* Sc2CoPd [P4/mmm]: DFT-r2SCAN magnetic moment at the Sc site -0.16 μB, magnetic moment at the Co site 1.40 μB, magnetic moment at the Pd site 0.05 μB
* Co5RhPt2 [I4mm]: DFT-r2SCAN magnetic moment at the Rh site 0.94 μB, magnetic moment at the Pt site 0.39 μB
* Bi2MnF11 [C2/c, #15]: r2SCAN+U magnetic moment at the Mn site 2.43 μB
* Cs2Am(AsO4)2 [I41/amd]: DFT-r2SCAN magnetic moment at the Am site 4.75 μB